Computed values

At the GGA-PBEsol level, the band of the Hf-N stretch of N bonded to two C and Hf (mixed with the rock of CH3 bonded to N; symmetric N-C stretch of CH3 bonded to N; one mode per cell) at the reacting site before the step O-H* + (O)2Hf(C5H5)(NMe2)* → (O)3Hf(C5H5)* + HNMe2 (earlier: HfCp(NMe2)3 binds at O-H and loses NMe2 as HNMe2, then the grafted group loses NMe2 as HNMe2 to another O-H) on amorphous SiO2 with a surface OH density of 4.1 nm⁻² (simulation cell of 1.5 nm²) (remark: not checked against measurements; one small patch, and a learned potential made the glass) shows an IR intensity per cell with the field normal to the surface of 0.6 km/mol. At the GGA-PBEsol level, the band of the Ge-C stretch of CH3 bonded to Ge (one mode per cell) at the reacting site before the step CH3* + H* → CH4(g) (at two bonded surface atoms (Ge-CH3 and Ge-H)) on otherwise H-terminated Si(110) (simulation cell of 1.3 nm²) (remark: not checked against measurements) shows an IR intensity per cell with the field normal to the surface of 1.9 km/mol. According to GGA-PBEsol, the band of the Hf-O stretch of O bonded to Hf and In (mixed with the In-O stretch of O bonded to Hf and In; one mode per cell) at the reacting site after the step O-H* + O-HfCl3* → (O)2HfCl2* + HCl (earlier: HfCl4 binds at O-H and loses Cl as HCl) on amorphous InGaZnO4 with a surface OH density of 6.9 nm⁻² (simulation cell of 1.2 nm²) (remark: not checked against measurements; one small patch, and a learned potential made the glass; the product may have lower forms) has an IR intensity per cell with the field normal to the surface of 120 km/mol. At the GGA-PBEsol level, the band of the antisymmetric Ru-N stretch of NH bonded to three Ru (2 modes per cell) at the reacting site after the step NH2* → NH* + H* (earlier: NH2 is adsorbed alone) on clean (0001) surface of ruthenium (simulation cell of 1.0 nm²) (remark: not checked against measurements; the product may have lower forms) shows an IR intensity per cell with the field normal to the surface of 0.0 km/mol. At the GGA-PBEsol level, the band of the bend of CH bonded to two C and Mo (the 5th highest in wavenumber of 6 such; one mode per cell) at the reacting site after the step aniline → NHPh* + H* (aniline dissociates at a bond to H) on clean (110) surface of molybdenum (simulation cell of 1.1 nm²) (remark: not checked against measurements; the product may have lower forms) shows an IR intensity per cell with the field normal to the surface of 2.2 km/mol. At the r2SCAN+rVV10 level, the band of the O-H stretch of hydrogen-bonded OH bonded to two Zr (the higher in wavenumber of 2 such; 2 modes per cell) at the reacting site after the step O-H* + SiMe3(NMe2) → O-SiMe3* + HNMe2 on (001) facet of monoclinic ZrO2 hydroxylated to 7.5 bridging OH sites per nm² (simulation cell of 1.1 nm²) (remark: not checked against measurements; the product may have lower forms) shows an IR intensity per cell with the field normal to the surface of 2.3 km/mol. According to r2SCAN+rVV10, the band of the Si-O stretch of O bonded to Hf and Si (mixed with the symmetric N-C stretch of CH3 bonded to N; Hf-O stretch of O bonded to Hf and Si; one mode per cell) at the reacting site after the step O-H* + Hf(NMe2)4 → O-Hf(NMe2)3* + HNMe2 on Si0.5Ge0.5(100), with OH on each dimer's Si and H on its Ge, on alternate sides of the row (1.2 nm² cell) (remark: not checked against measurements; one random arrangement of the alloy; the product may have lower forms) has an IR intensity per cell with the field normal to the surface of 150 km/mol. At the GGA-PBEsol level, the band of the Si-O stretch of O bonded to two Al and Si (one mode per cell) at the reacting site after the step O-H* + O-SiMe2(NMe2)* → (O)2SiMe2* + HNMe2 (earlier: SiMe2(NMe2)2 binds at O-H and loses NMe2 as HNMe2) on hydroxylated (0001) surface of α-Al2O3 at a bridging OH coverage of 15.3 nm⁻² (simulation cell of 1.4 nm²) (remark: not checked against measurements; the product may have lower forms; rough, from few k-points) shows an absolute IR intensity A per cell (E ∥ surface, both directions summed) of 220 km/mol.